Computed values

AgInTiS₃ in Cmcm, #63 / PBEsol / lowest optical phonon at the zone centre (negative if imaginary): -28.10 cm⁻¹
LiMoOsAl in F4̄3m, #216 / PBEsol / lowest optical phonon at the zone centre (negative if imaginary): 192.1 cm⁻¹
Na5BrI4 in I4/mmm / PBEsol / lowest optical phonon at the zone centre (negative if imaginary): 25.18 cm⁻¹
TiAuZn2 in Fm-3m / PBEsol / lowest optical phonon at the zone centre (negative if imaginary): 124.5 cm⁻¹